Calculated properties

1. ZnCd4S5 in #119: BEEF-vdW lowest zone-center optical phonon frequency (negative if imaginary) 39.79 cm-1, onset energy of strong light absorption (abs. coeff. 10/μm) 2.678 eV, reflectivity at 589 nm 20.59 %, refractive index n (λ = 589 nm) 2.631, refractive index n (λ = 193 nm) 1.964, imaginary part of the refractive index at 193 nm 1.590
2. Au4HfSc5 in #123: DFT (r2SCAN) mass density 9.816 g/cm^3, mean NN distance 2.950 angstrom, a 3.333 angstrom, c-axis lattice parameter 18.14 angstrom, ⟨d⟩ from the Au site to its 8 NNs 2.924 angstrom